dicopper oxide [Pn-3m, No. 224], +4.5% shear strain between [001] and [110] by rigid-ion Morse (force field) => strain energy 1.640 meV per atom, shear stress σs 0.914 GPa
MnFe3Pt2Pd2 [Pmmm, No. 47] by LDA => magnetic moment per atom 1.46 μB per atom
Ti12In2GaSn [P-6m2] by PBEsol => formation energy per atom -0.26 eV atom⁻¹
Sb2SeTe2, 2D form, -1% biaxial strain in its plane by HSE06@PBE (remark: doubtful: the step to a band edge, which was taken from another method's bands, may not hold here) => calculated bandgap energy 1.17 eV
PbAl2SnO6 [R32, No. 155] by LAK (remark: doubtful: it includes the strain energy of another functional's geometry) => formation energy per atom -2.27 eV atom⁻¹
Ir3CdN [Pm-3m] by PET-OMat-S (machine-learned potential) => polycrystalline longitudinal elastic wave velocity vl 4.417 km s⁻¹, polycrystalline transverse sound velocity 1.987 km s⁻¹, ΘD (elastic) 274.9 K
SnSi4C5 [R3m, No. 160], +3% biaxial strain in the (0001) plane by PBEsol => strain perpendicular to the (0001) plane -0.695 %
TaSiC2 [P3m1, No. 156] by PBE => DOS within ~0.2 eV of EF 0.209 states/eV per atom
ZrNbN2 [P4/mmm, No. 123], +1% uniaxial strain along [001] by rev-vdW-DF2 => mean atomic volume 11.4 Å³ per atom
TiMoN2 [P-3m1, No. 164] by r2SCAN (remark: doubtful: it includes the strain energy of another functional's geometry) => energy relative to the ordered P63/mmc structure -8.011 meV per atom
rock-salt niobium(IV) carbide by optB88-vdW (remark: without LO-TO splitting) => highest Γ-point phonon frequency 510 cm-1; vs expt.: zone-centre TO phonon = 17 THz (zone-centre optical mode, TO and LO not distinguished)
MgPb3 [Pm-3m], on the lattice of MgIn3 by PBE (remark: doubtful) => mean magnitude of the group velocity on the Fermi surface 7.797 10⁵ m/s